{"formula": "a shorted capacitor of monoclinic (P21/c) Hf0.5Zr0.5O2 (001) between Rh(110) electrodes", "case": "8 cation planes thick, ordered alloy, clamped to the polar phase's lattice, twofold axis a along the polar phase's long axis, fcc Rh strained to fit the film, abrupt single-domain model, planes counted from an interface, mean of both sides", "xc": "r²SCAN+rVV10", "remark": "not checked against measurements", "DOS at the Fermi level in cation layer 1 [per eV per cation]": 0.078, "DOS at the Fermi level in cation layer 2 [per eV per cation]": 0.00355, "DOS at the Fermi level in cation layer 3 [per eV per cation]": 0.000235, "DOS at the Fermi level in cation layer 4 [per eV per cation]": 1.05e-05}